MACE-MPA-0 (machine-learned potential) run on orthorhombic PbPd₃Se₄ in Pmmm (remark: without LO-TO splitting) finished: highest phonon wavenumber at q = 0 (without LO–TO splitting) = 239 cm-1